DFT results

stannite Cu2ZnGeSe4 in I-42m
functional: r²SCAN
lattice constant a: 5.583 Å
lattice constant c: 11.18 Å
lab value: a = 5.606 Å (reported as stannite, Cu/Zn disorder likely, X-ray diffraction)

tin monosulfide in P4/m
functional: rVV10
lattice constant a: 10.85 Å
lattice constant c: 3.929 Å

Ta3WSTe7 in Cm
functional: r²SCAN+rVV10
remark: doubtful: the cell's symmetry or starting geometry may have kept it from a lower structure
lattice constant a: 6.241 Å
lattice constant b: 3.602 Å

titanium diboride in P-3m1, Zr_Ti center, 1 in 18
functional: r²SCAN
lattice constant a: 3.034 Å
lattice constant c: 3.245 Å
mean distance from the doped site to its 12 nearest neighbours: 2.427 Å
change in volume per atom: 1.307 %

NiCu2Al in I4/mmm
functional: r²SCAN
lattice constant a: 3.516 Å
lattice constant c: 7.538 Å
density: 7.582 g/cm³
mean distance to the nearest neighbour: 2.486 Å
shortest distance between two atoms: 2.486 Å

CoNi8 in I4/mmm, Pd substituting for Ni (next to 1 Co and 11 Ni), 1 in 24
functional: PBEsol
lattice constant a: 7.388 Å
lattice constant c: 3.483 Å
mean distance from the doped site to its 12 nearest neighbours: 2.502 Å
change in volume per atom: 1.748 %

Co2B in I4/mcm, Ta substituting for Co, 1 in 16
functional: r²SCAN
lattice constant a: 5.005 Å
lattice constant c: 4.266 Å
mean distance from the doped site to its 15 nearest neighbours: 2.530 Å
change in volume per atom: 3.525 %

zirconium disilicide in Cmcm, Sc_Zr center, 10% Sc
functional: r²SCAN
lattice constant a: 3.693 Å
lattice constant b: 14.88 Å
lattice constant c: 3.657 Å
mean distance from the doped site to its 10 nearest neighbours: 2.806 Å
change in volume per atom: 0.018 %

Ti2IrPdCu2Al2 in P-4m2
functional: r²SCAN
lattice constant a: 4.297 Å
lattice constant c: 6.097 Å

Mg2ZrO4 in I41/amd, F substituting for O, 1 in 16
functional: r²SCAN
lattice constant a: 6.133 Å
lattice constant c: 8.676 Å
mean distance from the doped site to its 4 nearest neighbours: 2.215 Å
change in volume per atom: 1.421 %

ScZn2SbO6 in R3, Bi_Sb center, 1 in 4
functional: r²SCAN
lattice constant a: 5.252 Å
lattice constant c: 14.11 Å
mean distance from the doped site to its 6 nearest neighbours: 2.092 Å
change in volume per atom: 1.308 %

M-type LuTaO4 in C2/c, Au substituting for Ta, 1 in 4
functional: HSE06
lattice constant a: 6.846 Å
lattice constant b: 10.80 Å
lattice constant c: 5.021 Å
mean distance from the doped site to its 4 nearest neighbours: 1.975 Å
change in volume per atom: 0.260 %

Cs2PbSbH in P21/m
functional: r²SCAN
lattice constant a: 7.618 Å
lattice constant b: 4.701 Å
lattice constant c: 11.45 Å
density: 4.907 g/cm³
mean distance to the nearest neighbour: 2.616 Å
β of the conventional cell: 100.6 °

strontium stannate in R-3c, Ag_Sr center, 25% Ag
functional: r²SCAN
remark: doubtful: the cells may differ in a second way, such as a distortion that only some of them made, so their differences needn't come from the stated change
lattice constant a: 5.690 Å
lattice constant c: 13.98 Å
mean distance from the doped site to its 3 nearest neighbours: 2.234 Å
change in volume per atom: -1.297 %

ordered Ga0.4Al0.6N in C2/m
functional: HSE06
lattice constant a: 9.187 Å
lattice constant b: 4.103 Å
lattice constant c: 6.493 Å
density: 5.571 g/cm³
mean distance to the nearest neighbour: 2.026 Å
β of the conventional cell: 135.0 °

V2Ir3Zn in P4/mmm
functional: r²SCAN
lattice constant a: 2.802 Å
lattice constant c: 10.45 Å
density: 15.05 g/cm³
mean distance to the nearest neighbour: 2.602 Å
shortest distance between two atoms: 2.565 Å